DFT results

Cl migration along a Σ3 [1-10](111) symmetric tilt boundary of bcc-W by DFT (PBEsol) (remark: the same calculation in r2SCAN missed its lab check) => excess energy of Cl on a substitutional site over the most favorable Cl configuration there 0.36 eV, interstitial or interstitialcy Cl defect energy, with the most stable Cl state there as zero 0.00 eV